Simulation summary

tetragonal GdV<sub>2</sub>O<sub>4</sub> (I4<sub>1</sub>/amd) by DFT-r2SCAN → shear modulus 76 GPa, Young's modulus 199 GPa
monoclinic HfZr<sub>5</sub>N<sub>5</sub> (C2/m) by DFT-r2SCAN → formation energy -1.79 eV/atom
Sc12Ni5Pb (Immm) by DFT-r2SCAN (remark: the magnetic order is undecided) → magnetic moment 0.05 μB/atom
orthorhombic La<sub>2</sub>SnSe<sub>5</sub> (Pbam), (100) facet by r2SCAN+rVV10 → surface energy 0.54 J/m2
hexagonal ScAlCO (P6<sub>3</sub>mc), (10-10) facet by DFT-r2SCAN → surface energy 1.62 J/m2
orthorhombic CuHg<sub>2</sub>Te<sub>3</sub> (Imm2) by r2SCAN+rVV10 → density 7.65 g/cm³, energy above competing phases 22 meV/atom, cohesive energy 2.30 eV/atom, states at Fermi level 0.44 per eV per atom
trigonal Y<sub>3</sub>Zr<sub>2</sub>N<sub>4</sub> (P-3m1), no spin by DFT-r2SCAN → formation energy -1.71 eV/atom
fergusonite TbNbO<sub>4</sub> by r2SCAN (on a learned potential's structures, which DFT didn't relax again where its forces were small, with any size correction from that potential's own relaxations) → migration barrier for interstitial Cu along the easiest path 0.925 eV
RhSnS (P21/c), (010) surface by DFT-r2SCAN → surface energy 1.10 J/m2
cubic CoNi<sub>3</sub>Ge<sub>8</sub> (Pm-3m), (221) facet, no spin by RPBE → surface energy 0.68 J/m2
monoclinic LiNb<sub>3</sub>O<sub>8</sub> (P2<sub>1</sub>/c) by DFT-r2SCAN → magnetic moment 0.00 μB/atom
tetragonal CaAg<sub>8</sub>Zn<sub>15</sub>Ga<sub>8</sub>S<sub>32</sub> (I-4) by r2SCANh → theoretical band gap with spin-orbit coupling 2.71 eV, density 4.32 g/cm³, energy above competing phases 23 meV/atom